As measured, NbBO4 (I41/amd) has a density of 5.27 g/cm³ (zircon type, X-ray density). Calculations on tetragonal NbBO4 (space group I4_1/amd, no. 141) with r2SCAN meta-GGA yield a crystal density of 5.23 g cm⁻³, a signed distance to the hull of all other phases (positive above) of -53 meV per atom and a cohesive energy of 6.80 eV per atom.
Calculations on orthorhombic La2SiP (space group Cmcm, no. 63) with r2SCAN meta-GGA yield a crystal density of 5.11 g cm⁻³, a signed distance to the hull of all other phases (positive above) of 11 meV per atom, a cohesive energy of 5.29 eV per atom and a density of states at the Fermi energy of 0.44 per eV per atom.
With r2SCAN+rVV10, we obtain for trigonal In2Ga4O9 (space group P-3c1, no. 165) a crystal density of 6.85 g cm⁻³, a signed distance to the hull of all other phases (positive above) of 44 meV per atom and a cohesive energy of 4.90 eV per atom.
Calculations on cubic Ho2InTe (space group Fm-3m, no. 225) with r2SCAN+rVV10 yield a crystal density of 9.03 g cm⁻³, a signed distance to the hull of all other phases (positive above) of 392 meV per atom and a density of states at the Fermi energy of 0.80 per eV per atom.
With r2SCAN meta-GGA, we obtain for tetragonal PaPd9In2 (space group P4/mmm, no. 123) a crystal density of 11.88 g cm⁻³, a signed distance to the hull of all other phases (positive above) of -6 meV per atom, a cohesive energy of 4.64 eV per atom and a density of states at the Fermi energy of 0.23 per eV per atom.
Calculations on tetragonal FeAlSi (space group I4mm, no. 107) with r2SCAN meta-GGA yield a crystal density of 5.08 g cm⁻³, a signed distance to the hull of all other phases (positive above) of 39 meV per atom, a cohesive energy of 4.54 eV per atom and a density of states at the Fermi energy of 0.18 per eV per atom.
Calculations on FePd8 (space group I4/mmm) with r2SCAN meta-GGA yield a crystal density of 11.40 g cm⁻³, a signed distance to the hull of all other phases (positive above) of -7 meV per atom, a cohesive energy of 4.27 eV per atom and a density of states at the Fermi energy of 0.76 per eV per atom.
Calculations on tetragonal Tl2ZnSnTe4 (space group I-42m, no. 121) with r2SCAN+rVV10 yield a crystal density of 7.26 g cm⁻³, a signed distance to the hull of all other phases (positive above) of -3 meV per atom and a cohesive energy of 2.86 eV per atom.
With r2SCAN meta-GGA, we obtain for cubic TaW7 (space group Im-3m, no. 229) a crystal density of 18.87 g cm⁻³, a signed distance to the hull of all other phases (positive above) of 1 meV per atom and a density of states at the Fermi energy of 0.36 per eV per atom.
Calculations on TiRh2Be (space group Fm-3m) with r2SCAN meta-GGA yield a crystal density of 8.58 g cm⁻³, a signed distance to the hull of all other phases (positive above) of -80 meV per atom, a cohesive energy of 5.71 eV per atom and a density of states at the Fermi energy of 0.08 per eV per atom.
With r2SCAN+U, we obtain for triclinic Zn3ScMo2O8 (space group P-1, no. 2) a crystal density of 5.73 g cm⁻³ and a signed distance to the hull of all other phases (positive above) of 41 meV per atom.
With r2SCAN+U, we obtain for tetragonal strontium magnesium molybdate (space group I4/m, no. 87) a crystal density of 5.28 g cm⁻³ and a signed distance to the hull of all other phases (positive above) of -35 meV per atom.